zinc-blende-type Al$_{0.75}$Sc$_{0.25}$N alloyed with Ga at a cation fraction of 25% (relaxed lattice parameters and positions (zero stress), one Al$_{24}$Sc$_{12}$Ga$_{12}$N$_{48}$ SQS, no configurational averaging) was studied in PBEsol, where its a-axis lattice parameter equals 4.524 Å.
the first transition state in the aqueous oxidation of the Si-Ge bond of SiH(OH)2-GeH3 (a cluster model of SiGe) by HO2⁻ (3 further explicit waters, etchant at 1 mol/L, multistep oxidation; at this point: Si-O forms) was studied in B3LYP-D4/C-PCM, where its internuclear distance of the scissile Si–Ge bond to the leaving group equals 2.395 Å, its magnitude of the imaginary wavenumber equals 111 1/cm, its forming Si–O bond distance equals 2.346 Å and its entering group–reaction centre–leaving group angle equals 79 deg.